Calculated properties

With r2SCAN meta-GGA, we obtain for Sc3SiC in Cmcm an imaginary part of the dielectric constant due to interband transitions at 0.5 eV of 20, an imaginary part of the dielectric constant due to interband transitions at 0.75 eV of 13, an imaginary part of the dielectric constant due to interband transitions at 1 eV of 12, an imaginary part of the dielectric constant due to interband transitions at 1.25 eV of 12, an imaginary part of the dielectric constant due to interband transitions at 1.5 eV of 14 and an imaginary part of the dielectric constant due to interband transitions at 2 eV of 16.

Calculations on Na3Cd2SbS6 in C2/m with r2SCAN meta-GGA yield an effective mass mn* for electrons 15° away from [101] of 0.70 m0, an effective mass mn* for electrons 12° away from [10−1] of 1.1 m0 and an electron effective mass along the b axis of 1.3 m0.

With r2SCAN meta-GGA, we obtain for Ga8Rh3Ho3 in Immm an imaginary part of the dielectric constant due to interband transitions at 0.5 eV of 54, an imaginary part of the dielectric constant due to interband transitions at 0.75 eV of 44, an imaginary part of the dielectric constant due to interband transitions at 1 eV of 36, an imaginary part of the dielectric constant due to interband transitions at 1.25 eV of 25, an imaginary part of the dielectric constant due to interband transitions at 1.5 eV of 21 and an imaginary part of the dielectric constant due to interband transitions at 2 eV of 21.

With r2SCAN meta-GGA, we obtain for PtRhRuTi in Pmmm a plasma frequency ωp of 5.88 eV, a root mean square (RMS) electron velocity on the Fermi surface of 4.78 ×10⁵ m/s, a bulk resistivity × electron mean free path of 7.43 ×10⁻¹⁶ Ω m², a minimum plasma frequency of 5.45 eV, a maximum plasma frequency of 6.39 eV and a ρ × λ (best axis) of 6.99 ×10⁻¹⁶ Ω m².

Calculations on SnAgGe2Se4 in Fmm2 with r2SCAN meta-GGA yield a calculated band gap of 0.0 eV.

With r2SCAN meta-GGA, we obtain for strontium tetrafluoroborate in C2/m a magnitude of the B quadrupole coupling constant of 0.081 MHz and a B NQR frequency ν_NQR (highest line) of 0.041 MHz.

Calculations on Y2Ni2Ag in Cmmm with r2SCAN meta-GGA yield a compression modulus of 83 GPa.

With r2SCAN+rVV10, we obtain for Tl6SCl4 in P4/mnc an electric field gradient Vzz at S of 1.15 ×10²¹ V/m², a S quadrupolar asymmetry parameter ηQ of 0.00, a magnitude of the S quadrupole coupling constant of 1.93 MHz, a S NQR frequency ν_NQR (highest line) of 0.967 MHz, an electric field gradient Vzz at Cl of -0.98 ×10²¹ V/m² and a Cl quadrupolar asymmetry parameter ηQ of 0.88.